Simulation summary

[r2SCAN+U] orthorhombic RuV2O6 in Pbcn: ρ_calc = 5.52 g/cc, energy above the lowest-energy combination of other phases = 40 meV per atom, electronic DOS g(E_F) = 0.17 per eV per atom